Simulation summary

We ran PBEsol on Al3PdSc3Si2 in P-62m and found that its density of states within about 0.2 eV of the Fermi level is 0.414 states/eV per atom, its shear modulus (Hill average) is 75.16 GPa, its Young's modulus (Hill average) is 185.1 GPa, its elastic constant C11 is 195.4 GPa, its elastic constant C12 is 69.89 GPa and its elastic constant C13 is 75.43 GPa. When Mo2TaZr in Fm-3m (in the ZrTaNb2 lattice) is calculated with LDA (VWN), the density of states within about 0.2 eV of the Fermi level is 1.362 states/eV per atom and the mean Fermi velocity is 4.723 10⁵ m/s. When Cu2Pd3Mg in P-3m1 is calculated with r²SCAN, the density of states within about 0.2 eV of the Fermi level is 0.208 states/eV per atom. When ZnCaO2 in P4/mmm is calculated with PBEsol, the density of states within about 0.2 eV of the Fermi level is 0.076 states/eV per atom, the shear modulus (Hill average) is 52.40 GPa, the Young's modulus (Hill average) is 137.0 GPa, the elastic constant C11 is 257.2 GPa, the elastic constant C12 is 187.2 GPa and the elastic constant C13 is 18.37 GPa. When Sc2C in P-3m1 ((0001) in-plane biaxial strain of -1%) is calculated with LDA, the density of states within about 0.2 eV of the Fermi level is 0.917 states/eV per atom and the mean Fermi velocity is 2.085 10⁵ m/s. We ran r²SCAN+SOC on HgIn2LaSi in I4mm and found that its density of states within about 0.2 eV of the Fermi level is 0.431 states/eV per atom. We ran PBEsol on In2Ba in Imma ((001) in-plane biaxial strain of +1.5%) and found that its density of states within about 0.2 eV of the Fermi level is 0.217 states/eV per atom, its energy relative to the unstrained cell is 2.725 meV/atom and its mean in-plane stress, positive in tension is 0.898 GPa. When NiSi2 in Pnnm (in the PtSi2 lattice) is calculated with LDA, the density of states within about 0.2 eV of the Fermi level is 0.415 states/eV per atom.